Q: What does MACE-MPA-0 (machine-learned potential) give for monoclinic Ag16 Co1 Ru1 (space group C2/m, #12)?
A: The lowest zone-center optical phonon frequency (negative if imaginary) is 63.25 cm⁻¹.